{"compound": "orthorhombic Fe3N2", "space_group": "Pnma, #62", "system": "(001)-oriented surface, 5.5 Å film", "method": "HSE06", "remark": "doubtful: the cells may be in different spin or electronic states, so their differences needn't come from the stated change", "magnetic moment per atom [μB/atom]": 2.13}
{"compound": "orthorhombic IrF4", "space_group": "Fdd2, #43", "system": "(100)-oriented surface, 11.7 Å film", "method": "HSE06", "magnetic moment per atom [μB/atom]": 0.36}
{"compound": "trigonal CrAg2O2", "space_group": "P-3m1, #164", "method": "PBEsol+U", "magnetic moment per atom [μB/atom]": 0.55}
{"compound": "tetragonal ZnCo4", "space_group": "I4/m, #87", "system": "(110)-oriented surface, 11.8 Å film", "method": "HISS", "remark": "doubtful: the cells may be in different spin or electronic states, so their differences needn't come from the stated change", "magnetic moment per atom [μB/atom]": 1.47}
{"compound": "BaFeTeO6", "space_group": "P312", "system": "(11-20) surface, 10.2 Å film", "method": "HISS", "magnetic moment per atom [μB/atom]": 0.44}
{"compound": "tetragonal CrLaCl5F", "space_group": "I4mm, #107", "method": "HSE06", "magnetic moment per atom [μB/atom]": 0.38}
{"compound": "cubic CoUBa2O6", "space_group": "Fm-3m, #225", "method": "PBEsol", "magnetic moment per atom [μB/atom]": 0.30}
{"compound": "cubic CoCr2Ge", "space_group": "F-43m, #216", "method": "LDA", "remark": "doubtful", "magnetic moment per atom [μB/atom]": 0.28}
{"compound": "Al3Fe2Mn", "system": "(101) film, about 8 Å thick ({310} on the underlying cubic axes), with In for the outermost Al", "method": "HSE06", "magnetic moment per atom [μB/atom]": 1.19}
{"compound": "monoclinic OsK2Cs2O4", "space_group": "C2/m, #12", "method": "PBEsol", "magnetic moment per atom [μB/atom]": 0.22}
{"compound": "tetragonal Cu4AgCo", "space_group": "P4mm, #99", "method": "WC", "magnetic moment per atom [μB/atom]": 0.28}
{"compound": "tetragonal Ir2UGe2", "space_group": "P4/nmm, #129", "system": "(100)-oriented surface, 8.3 Å film", "method": "vdW-DF2", "remark": "not the ground state", "magnetic moment per atom [μB/atom]": 0.36}
{"compound": "triclinic Fe4Mn", "space_group": "P-1, #2", "method": "r2SCAN", "magnetic moment per atom [μB/atom]": 1.99}
{"compound": "trigonal CoIrLaO6", "space_group": "P312, #149", "system": "(11-20)-oriented surface, 10.1 Å film", "method": "r2SCAN", "remark": "doubtful", "magnetic moment per atom [μB/atom]": 0.22}
{"compound": "tetragonal Ga5Co4Rh", "space_group": "P4/mmm, #123", "system": "(110)-oriented surface, 4.1 Å film", "method": "PBEsol+SOC", "magnetic moment per atom [μB/atom]": 0.29}
{"compound": "CoPt4", "system": "(10-11) film, about 7 Å thick ({733} on the underlying cubic axes), with Pd for the outermost Pt", "method": "HSE06", "magnetic moment per atom [μB/atom]": 0.83}
{"compound": "LaFeAl4", "space_group": "Pmma", "system": "(001) surface, 6.9 Å film", "method": "r2SCAN+SOC", "magnetic moment per atom [μB/atom]": 0.37}
{"compound": "BaAuFeF6", "space_group": "C2", "method": "MVS", "magnetic moment per atom [μB/atom]": 0.56}
{"compound": "Fe4Rh5Cu", "space_group": "P4/mmm", "system": "(101) surface, 5.8 Å film", "method": "r2SCAN", "magnetic moment per atom [μB/atom]": 1.92}
{"compound": "rhombohedral Ni3Pt3Ir", "space_group": "R-3, #148", "system": "(0001)-oriented surface, 8.6 Å film", "method": "LDA", "magnetic moment per atom [μB/atom]": 0.34}
{"compound": "cubic InAu2Pr", "space_group": "Fm-3m, #225", "system": "(110)-oriented surface, 5.0 Å film", "method": "PBEsol", "magnetic moment per atom [μB/atom]": 0.60}
{"compound": "tetragonal Ni4Pt", "space_group": "I4/m, #87", "method": "HISS", "magnetic moment per atom [μB/atom]": 0.75}
{"compound": "rhombohedral Fe3MnHf2", "space_group": "R-3m, #166", "method": "HISS", "magnetic moment per atom [μB/atom]": 1.23}
{"compound": "trigonal NiFe2Mn", "space_group": "P3m1, #156", "system": "(11-20)-oriented surface, 3.7 Å film", "method": "HSE06", "magnetic moment per atom [μB/atom]": 2.89}
{"compound": "monoclinic ReTl2Cl2Br4", "space_group": "C2/m, #12", "system": "(001)-oriented surface, 11.8 Å film", "method": "HLE16", "remark": "not the ground state", "magnetic moment per atom [μB/atom]": 0.33}
{"compound": "wolframite-type WNiO4", "system": "(110)-oriented surface, 10.6 Å film", "method": "LDA+U", "remark": "not the ground state", "magnetic moment per atom [μB/atom]": 0.33}
{"compound": "V3PO7", "system": "(11-20) film, about 8 Å thick (on the ordered crystal's own axes), with Ti for the outermost V", "method": "HISS", "magnetic moment per atom [μB/atom]": 0.45}
{"compound": "tetragonal CuPt5Co4", "space_group": "P4/mmm, #123", "system": "(110)-oriented surface, 7.6 Å film", "method": "PBEsol", "magnetic moment per atom [μB/atom]": 0.96}
{"compound": "monoclinic Ni5Ge", "space_group": "C2/m, #12", "system": "(100)-oriented surface, 14.7 Å film", "method": "HISS", "remark": "doubtful: the run may have ended in a false, metastable or unconverged electronic or spin state", "magnetic moment per atom [μB/atom]": 0.54}
{"compound": "hexagonal GaRuU", "space_group": "P-62m, #189", "system": "(10-10)-oriented surface, 5.8 Å film", "method": "r2SCAN", "magnetic moment per atom [μB/atom]": 0.77}
{"compound": "monoclinic CuC4N2H4Cl2", "space_group": "C2/m, #12", "system": "sheet, 2 layers", "method": "r2SCAN+D3(BJ)", "magnetic moment per atom [μB/atom]": 0.08}
{"compound": "tetragonal MnCuCs2I6", "space_group": "I4/mmm, #139", "method": "M06-SX", "magnetic moment per atom [μB/atom]": 0.40}